Computed values

| Crystal | Space group | System | Theory | WF [eV] |
|---|---|---|---|---|
| YPt2Ga2(100) surface | I4/mmm | 6.2 Å film | PBE | 4.14 |